We ran HSE06 on C on O's site next to Ta on Zr's site in monoclinic ZrO2 (P21/c) (charge 0, spin 1/2, on the O site with 4 Zr at a mean 2.21 Å, about C1 symmetry, nucleus: Ta with 6 O at 1.95 to 2.28 Å and 1 C at 2.04 Å, part of the defect, 2.04 Å from the atom with the most spin) (remark: transition-metal guests' couplings missed their lab check; this charge is never the stable one; the PAW potential made test molecules' isotropic parts too large; the isotropic part lacks core polarization; in a test radical the isotropic part was over 25% off the all-electron value) and found that its Fermi contact term of the ¹⁸¹Ta hyperfine coupling is -64.4 MHz.